{"formula": "4H-silicon carbide", "sg": "P6_3mc", "case": "point defect Cu_Si, hexagonal Si site, spin moment 1 μB in charge state -2 and 0 μB in charge state -3", "xc": "HISS", "remark": "this method missed its lab check", "E(2−/3−) - E_VBM [eV]": 3.08, "E_CBM - E(2−/3−) [eV]": 0.60}